* parallel bilayer of CdI2-type ZnBr2 on GaSe in AbbA AbC stacking, site letters run upward, cations lowercase and anions uppercase, layers constrained to equal in-plane lattice constants: rev-vdW-DF2 (remark: not checked against measurements) ΔV (top vacuum − bottom vacuum) 25.8 mV
* an antiparallel bilayer of CdI2-type ZnI2 in AbC AcB stacking, sites lettered from the bottom, anions in capitals: r2SCAN+rVV10 (remark: not checked against measurements) ΔV (top vacuum − bottom vacuum) 3.8 mV, V_top − V_bottom (mean electrostatic potential at each layer's atoms) 4.3 mV, 2D electron density lost by the bottom layer to the top layer -0.06 ×10¹² cm⁻²
* parallel bilayer of CdCl2 on GaSe midway between AbbA BcA and AbbA CaB stacking, site letters run upward, cations lowercase and anions uppercase, layers constrained to equal in-plane lattice constants: HSE06-D3(BJ) on r2SCAN+rVV10 geometries (remark: not checked against measurements) ΔV (top vacuum − bottom vacuum) 53.9 mV
* bilayer of MoSiGeN4 (N-Ge-N-Mo-N-Si-N from the bottom) on WSi2N4 in AbBcBbA CaAbAaC stacking, site letters run upward, cations lowercase and anions uppercase, layers constrained to equal in-plane lattice constants: HSE06-D3(BJ) on r2SCAN+rVV10 geometries (remark: not checked against measurements) ΔV (top vacuum − bottom vacuum) 498.6 mV
* monolayer HfSSe on monolayer HfS2, S-Hf-Se from the bottom, in AbC CbA stacking, site letters run upward, cations lowercase and anions uppercase, layers constrained to equal in-plane lattice constants: rev-vdW-DF2 (remark: not checked against measurements) ΔV (top vacuum − bottom vacuum) -6.3 mV
* bilayer of GaSe-type Ga2SSe (Se-Ga-Ga-S from the bottom) on PtSe2 in AbC AccA stacking, site letters run upward, cations lowercase and anions uppercase, layers constrained to equal in-plane lattice constants: rev-vdW-DF2 (remark: not checked against measurements) ΔV (top vacuum − bottom vacuum) -15.6 mV, interlayer shear mode of rigid layers 15.2 cm-1, rigid-layer LBM frequency 25.5 cm-1
* bilayer of GaSe-type Ga2SeTe (Se-Ga-Ga-Te from the bottom) in AbbA BaaB stacking, site order: bottom to top, uppercase = anion: optB86b-vdW (remark: not checked against measurements) ΔV (top vacuum − bottom vacuum) 666.4 mV, interlayer shear mode of rigid layers 12.0 cm-1, rigid-layer LBM frequency 23.7 cm-1
* AbbA CaB-stacked HfSSe/GaSe heterobilayer with HfSSe on top, ordered Se-Hf-S from the bottom, site letters run upward, cations lowercase and anions uppercase, layers constrained to equal in-plane lattice constants: HSE06-D3(BJ) on r2SCAN+rVV10 geometries (remark: not checked against measurements) ΔV (top vacuum − bottom vacuum) 98.2 mV
* bilayer of GaSe-type Ga2SeTe (Se-Ga-Ga-Te from the bottom) on ZrSe2 midway between AbC AccA and AbC BaaB stacking, site letters run upward, cations lowercase and anions uppercase, layers constrained to equal in-plane lattice constants: rev-vdW-DF2 (remark: not checked against measurements; rough, as the gap is nearly or fully closed) ΔV (top vacuum − bottom vacuum) 391.3 mV
* a bilayer of GaSe-type Ga2SSe (Se-Ga-Ga-S from the bottom) on GaSe in AbbA CbbC stacking, sites lettered from the bottom, anions in capitals, strained to a common lattice: HSE06-D3(BJ) on r2SCAN+rVV10 geometries (remark: not checked against measurements) ΔV (top vacuum − bottom vacuum) -214.6 mV
* AcBbA BcCaB configuration of double-layer Al2Te3 (α-In2Se3 structure type, inner cations tetrahedral, outer cations octahedral), site order: bottom to top, uppercase = anion: rev-vdW-DF2 (remark: not checked against measurements) ΔV (top vacuum − bottom vacuum) -18.3 mV, interlayer shear mode of rigid layers 11.7 cm-1, rigid-layer LBM frequency 20.8 cm-1, V_top − V_bottom (mean electrostatic potential at each layer's atoms) -22.5 mV